NiCrO2 in R-3m was studied in r2SCAN+U, where its shear modulus of elasticity equals 71 GPa and its E-modulus equals 187 GPa.
VRuPt in Cmmm was studied in DFT-r2SCAN, where its shear modulus of elasticity equals 146.5 GPa and its E-modulus equals 370 GPa.